| Crystal | Space group | Theory | Zn<sub>4</sub>Se<sub>3</sub>Te–Zn<sub>4</sub>S<sub>3</sub>Te mixing energy (I-42m endmembers as reference) [meV per atom] |
|---|---|---|---|
| Zn<sub>4</sub>Se<sub>2</sub>STe | I-42m | HSE06 hybrid DFT | -1.941 |